DFT results

Task: estimate the r2SCAN meta-GGA result for Ca2Ag3Zn (space group No. 8).
Answer: mean atoms-in-molecules (AIM) charge on Ca 1.39 e, mean atoms-in-molecules (AIM) charge on Ag -0.81 e and mean atoms-in-molecules (AIM) charge on Zn -0.34 e

Q: What does r2SCAN meta-GGA give for petříčekite (CuSe2)?
A: The mean atoms-in-molecules (AIM) charge on Cu is 0.53 e and the mean atoms-in-molecules (AIM) charge on Se is -0.27 e.

Task: estimate the r2SCAN+U result for BaMnMo2O8 (space group No. 148).
Answer: mean atoms-in-molecules (AIM) charge on Ba 1.68 e, mean atoms-in-molecules (AIM) charge on Mn 1.64 e, mean atoms-in-molecules (AIM) charge on Mo 2.70 e and mean atoms-in-molecules (AIM) charge on O -1.09 e

Task: estimate the r2SCAN meta-GGA result for Sr2LaAg6 (space group P6/mmm).
Answer: mean atoms-in-molecules (AIM) charge on Sr 1.39 e, mean atoms-in-molecules (AIM) charge on La 1.52 e and mean atoms-in-molecules (AIM) charge on Ag -0.72 e

Task: estimate the r2SCAN meta-GGA result for Ca4PtAu (space group P4/mmm).
Answer: mean atoms-in-molecules (AIM) charge on Ca 1.27 e, mean atoms-in-molecules (AIM) charge on Pt -2.66 e and mean atoms-in-molecules (AIM) charge on Au -2.44 e

Q: What does r2SCAN+rVV10 give for Fr3PaTe8 (space group No. 121)?
A: The mean atoms-in-molecules (AIM) charge on Fr is 0.80 e, the mean atoms-in-molecules (AIM) charge on Pa is 1.85 e and the mean atoms-in-molecules (AIM) charge on Te is -0.53 e.

Task: estimate the r2SCAN meta-GGA result for NbNi6Cu5 (space group No. 10).
Answer: mean atoms-in-molecules (AIM) charge on Nb 1.22 e, mean atoms-in-molecules (AIM) charge on Ni -0.18 e and mean atoms-in-molecules (AIM) charge on Cu -0.02 e

Q: What does r2SCAN+rVV10 give for C9H8Br2O3 (space group No. 4)?
A: The mean atoms-in-molecules (AIM) charge on C is 0.26 e, the mean atoms-in-molecules (AIM) charge on H is 0.14 e, the mean atoms-in-molecules (AIM) charge on O is -1.15 e and the mean atoms-in-molecules (AIM) charge on Br is 0.01 e.

Task: estimate the r2SCAN meta-GGA result for Ti6CN5 (space group C2/m).
Answer: mean atoms-in-molecules (AIM) charge on Ti 1.84 e, mean atoms-in-molecules (AIM) charge on C -1.98 e and mean atoms-in-molecules (AIM) charge on N -1.81 e

Q: What does r2SCAN meta-GGA give for CrFe3 (space group No. 71)?
A: The mean atoms-in-molecules (AIM) charge on Cr is 0.43 e and the mean atoms-in-molecules (AIM) charge on Fe is -0.14 e.

Q: What does r2SCAN meta-GGA give for Pd4Au7 (space group P-1)?
A: The mean atoms-in-molecules (AIM) charge on Pd is 0.08 e and the mean atoms-in-molecules (AIM) charge on Au is -0.05 e.

Task: estimate the r2SCAN meta-GGA result for Y2Rh5Zn5 (space group Pmmm).
Answer: mean atoms-in-molecules (AIM) charge on Y 1.81 e, mean atoms-in-molecules (AIM) charge on Rh -0.80 e and mean atoms-in-molecules (AIM) charge on Zn 0.08 e

Q: What does r2SCAN+rVV10 give for Y3RhTe (space group No. 11)?
A: The mean atoms-in-molecules (AIM) charge on Y is 1.45 e, the mean atoms-in-molecules (AIM) charge on Rh is -2.81 e and the mean atoms-in-molecules (AIM) charge on Te is -1.54 e.

Q: What does r2SCAN meta-GGA give for SrMoMnP2 (space group No. 119)?
A: The mean atoms-in-molecules (AIM) charge on Sr is 1.44 e, the mean atoms-in-molecules (AIM) charge on Mo is 0.57 e, the mean atoms-in-molecules (AIM) charge on Mn is 0.65 e and the mean atoms-in-molecules (AIM) charge on P is -1.33 e.

Task: estimate the r2SCAN+rVV10 result for La2I3Cl3 (space group No. 174).
Answer: mean atoms-in-molecules (AIM) charge on La 2.00 e, mean atoms-in-molecules (AIM) charge on I -0.58 e and mean atoms-in-molecules (AIM) charge on Cl -0.75 e

Q: What does r2SCAN+U give for Ba2CoUO6 (space group No. 225)?
A: The mean atoms-in-molecules (AIM) charge on Ba is 1.60 e, the mean atoms-in-molecules (AIM) charge on Co is 1.43 e, the mean atoms-in-molecules (AIM) charge on U is 2.89 e and the mean atoms-in-molecules (AIM) charge on O is -1.25 e.

Q: What does r2SCAN+U+rVV10 give for Cs3RbV2Br9 (space group No. 12)?
A: The mean atoms-in-molecules (AIM) charge on Cs is 0.86 e, the mean atoms-in-molecules (AIM) charge on Rb is 0.83 e, the mean atoms-in-molecules (AIM) charge on V is 1.53 e and the mean atoms-in-molecules (AIM) charge on Br is -0.72 e.

Q: What does r2SCAN meta-GGA give for Zr10GaSb6 (space group P-31m)?
A: The mean atoms-in-molecules (AIM) charge on Zr is 1.13 e, the mean atoms-in-molecules (AIM) charge on Ga is -1.46 e and the mean atoms-in-molecules (AIM) charge on Sb is -1.64 e.

Q: What does r2SCAN+rVV10 give for C11H13N3O3 (space group No. 2)?
A: The mean atoms-in-molecules (AIM) charge on C is 0.25 e, the mean atoms-in-molecules (AIM) charge on H is 0.20 e, the mean atoms-in-molecules (AIM) charge on O is -1.25 e and the mean atoms-in-molecules (AIM) charge on N is -0.53 e.

Q: What does r2SCAN+rVV10 give for Ca5BiP2 (space group No. 140)?
A: The mean atoms-in-molecules (AIM) charge on Ca is 1.34 e, the mean atoms-in-molecules (AIM) charge on Bi is -2.11 e and the mean atoms-in-molecules (AIM) charge on P is -2.08 e.

Q: What does r2SCAN meta-GGA give for VB3 (space group Amm2)?
A: The mean atoms-in-molecules (AIM) charge on V is 1.32 e and the mean atoms-in-molecules (AIM) charge on B is -0.44 e.

Q: What does r2SCAN+rVV10 give for CaEuAu2Bi2 (space group No. 156)?
A: The mean atoms-in-molecules (AIM) charge on Ca is 1.42 e, the mean atoms-in-molecules (AIM) charge on Eu is 1.33 e, the mean atoms-in-molecules (AIM) charge on Au is -0.95 e and the mean atoms-in-molecules (AIM) charge on Bi is -0.42 e.

Q: What does r2SCAN+rVV10 give for C6H8CdN10O4 (space group No. 15)?
A: The mean atoms-in-molecules (AIM) charge on Cd is 1.34 e, the mean atoms-in-molecules (AIM) charge on C is 1.26 e, the mean atoms-in-molecules (AIM) charge on O is -1.27 e, the mean atoms-in-molecules (AIM) charge on N is -0.63 e and the mean atoms-in-molecules (AIM) charge on H is 0.31 e.

Q: What does r2SCAN meta-GGA give for CuAgZnGa (space group No. 99)?
A: The mean atoms-in-molecules (AIM) charge on Cu is -0.18 e, the mean atoms-in-molecules (AIM) charge on Ag is -0.17 e, the mean atoms-in-molecules (AIM) charge on Zn is 0.22 e and the mean atoms-in-molecules (AIM) charge on Ga is 0.14 e.

Q: What does r2SCAN+U give for ScCrO3 (space group No. 198)?
A: The mean atoms-in-molecules (AIM) charge on Sc is 2.08 e, the mean atoms-in-molecules (AIM) charge on Cr is 1.86 e and the mean atoms-in-molecules (AIM) charge on O is -1.31 e.

Task: estimate the r2SCAN meta-GGA result for Ba6ZnIn3 (space group P21/m).
Answer: mean atoms-in-molecules (AIM) charge on Ba 0.96 e, mean atoms-in-molecules (AIM) charge on Zn -1.47 e and mean atoms-in-molecules (AIM) charge on In -1.43 e

Q: What does r2SCAN+U give for Mg3FeAl12Si4O24(BO3)4 (space group No. 6)?
A: The mean atoms-in-molecules (AIM) charge on Mg is 1.77 e, the mean atoms-in-molecules (AIM) charge on Fe is 1.49 e, the mean atoms-in-molecules (AIM) charge on Al is 2.59 e, the mean atoms-in-molecules (AIM) charge on Si is 3.33 e, the mean atoms-in-molecules (AIM) charge on B is 2.43 e and the mean atoms-in-molecules (AIM) charge on O is -1.69 e.

Q: What does r2SCAN+rVV10 give for C6H14CuO8 (space group No. 14)?
A: The mean atoms-in-molecules (AIM) charge on Cu is 1.32 e, the mean atoms-in-molecules (AIM) charge on H is 0.23 e, the mean atoms-in-molecules (AIM) charge on C is 0.88 e and the mean atoms-in-molecules (AIM) charge on O is -1.22 e.

Q: What does r2SCAN+rVV10 give for K(O2)F2 (space group No. 12)?
A: The mean atoms-in-molecules (AIM) charge on K is 0.89 e, the mean atoms-in-molecules (AIM) charge on O is 0.20 e and the mean atoms-in-molecules (AIM) charge on F is -0.64 e.

Q: What does r2SCAN meta-GGA give for CuAgAu6 (space group No. 123)?
A: The mean atoms-in-molecules (AIM) charge on Cu is 0.43 e, the mean atoms-in-molecules (AIM) charge on Ag is 0.29 e and the mean atoms-in-molecules (AIM) charge on Au is -0.12 e.

Q: What does r2SCAN meta-GGA give for Pd4Au3Zn2 (space group No. 12)?
A: The mean atoms-in-molecules (AIM) charge on Pd is -0.12 e, the mean atoms-in-molecules (AIM) charge on Au is -0.26 e and the mean atoms-in-molecules (AIM) charge on Zn is 0.63 e.

Task: estimate the r2SCAN meta-GGA result for LiCa2CuH6 (space group No. 225).
Answer: mean atoms-in-molecules (AIM) charge on Li 0.84 e, mean atoms-in-molecules (AIM) charge on Ca 1.45 e, mean atoms-in-molecules (AIM) charge on Cu 0.28 e and mean atoms-in-molecules (AIM) charge on H -0.67 e